First-principles data

fcc Rh Σ11 (113)[1-10] symmetric tilt grain boundary containing Zn solute (one segregated atom for every 0.84 nm² of boundary) was studied in r2SCAN (remark: not checked against measurements), where its surface binding energy of the solute relative to a substitutional site in bulk Rh, negative for binding, for the site inherited from the cleaved boundary equals -0.67 eV. Within r2SCAN, P segregant at the Ti-terminated Rh(111)/TiN(111) coincidence interface (areal solute density 1/1.00 nm⁻², commensurate 16:13 surface cells, θ = 13.9°, ε(TiN) = -0.4%, -0.4%) (remark: not checked against measurements; an idealized interface, with no sites tried inside the TiN; the conductor would break within itself first) is found to have a free-surface segregation energy of a solute from a substitutional site in bulk Rh to the TiN fracture surface (negative if bound) of -1.82 eV. Within r2SCAN, P at the coincidence-site interface formed by Rh(111) and wurtzite-type AlN(000-1) with N termination (areal solute density 1/0.75 nm⁻², commensurate 4:3 surface cells, θ = 30°, ε(AlN) = -0.1%, -0.1%) (remark: not checked against measurements; an idealized interface, with no sites tried inside the AlN; includes a transfer of charge that parted faces wouldn't have) is found to have a free-surface segregation energy of a solute from a substitutional site in bulk Rh to the AlN fracture surface (negative if bound) of -2.55 eV. Within r2SCAN, Cl at the Rh(111)/bcc Ta(110) coincidence interface (solute coverage 1 atom per 0.75 nm², 6:5 coincidence cell, 19.5° rotation, Ta strained -0.4% and -2.4%) (remark: not checked against measurements; an idealized interface, with no sites tried inside the Ta; the host has moments that may be an artifact; the conductor would break within itself first) is found to have a segregation energy E_seg^surf for the Ta free surface exposed by fracture, measured from a substitutional bulk Rh site (< 0 if bound) of -6.20 eV. Ti segregant at the Al-terminated Rh(111)/α-Al2O3(0001) coincidence interface (areal solute density 1/0.75 nm⁻², commensurate 3:1 surface cells, θ = 30°, ε(Al2O3) = -2.2%, -2.2%) was studied in r2SCAN (remark: not checked against measurements; an idealized interface, with no sites tried inside the Al2O3; the cell's two interfaces act on each other across the thin layer; the host has moments that may be an artifact), where its E_seg^FS, solute from a bulk substitutional site in Rh to the Rh fracture surface (negative = binding) equals -0.45 eV. Cl segregant at the Ta-terminated Rh(111)/WC-type TaN(0001) coincidence interface (areal solute density 1/1.00 nm⁻², commensurate 16:13 surface cells, θ = 13.9°, ε(TaN) = 1.5%, 1.5%) was studied in r2SCAN (remark: not checked against measurements; an idealized interface, with no sites tried inside the TaN; the host has moments that may be an artifact; the conductor would break within itself first), where its free-surface segregation energy of a solute from a substitutional site in bulk Rh to the TaN fracture surface (negative if bound) equals -6.62 eV. Cu at the coincidence interface of Rh(111) with Si-terminated 3C-SiC(111) (one solute atom per 0.75 nm², matched at 4:3 surface cells, rotated by 30°, SiC strained by 0.7% and 0.7%) was studied in r2SCAN (remark: not checked against measurements; an idealized interface, with no sites tried inside the SiC; the conductor would break within itself first), where its E_seg^FS, solute from a bulk substitutional site in Rh to the Rh fracture surface (negative = binding) equals -0.38 eV. Cl impurity at the coincidence interface of (111)-oriented Rh and (0001)-oriented Ti (solute coverage 1 atom per 1.00 nm², 16:13 coincidence cell, 13.9° rotation, Ti strained 1.6% and 1.6%) was studied in r2SCAN (remark: not checked against measurements; an idealized interface, with no sites tried inside the Ti; a lower, rearranged form isn't counted; the conductor would break within itself first), where its E_seg^FS, solute from a bulk substitutional site in Rh to the Rh fracture surface (negative = binding) equals -5.00 eV.